Calculations on CdInPSe (R3m) with r2SCAN meta-GGA yield a volume of 27.2 Å³/atom.
With PET-OMat-S (machine-learned potential), we obtain for the Ti-Zn-Al compound Ti3Zn2Al (No. 10) a volume of 15.8 Å³/atom.
Calculations on Na2Li2BaP2 (sodium lithium barium phosphide) (No. 166) with WC yield a volume of 22.3 Å³/atom.
With DFT (PBEsol), we obtain for NaScTe2 (sodium scandium telluride) (No. 164) a volume of 28.2 Å³/atom.
With DFT (PBEsol), we obtain for cesium hafnium bromide (Cs2HfBr6) (No. 166) a volume of 34.8 Å³/atom.
Calculations on Cd3PbS3Te (P3m1) with PET-OMAD-S (machine-learned potential) yield a volume of 29.3 Å³/atom.
Calculations on K2InLiTeSe (No. 24) with HSE06 hybrid DFT yield a volume of 32.3 Å³/atom.
With r2SCAN+SOC, we obtain for ordered Mo0.75W0.25O3 (No. 8) a volume of 14.1 Å³/atom.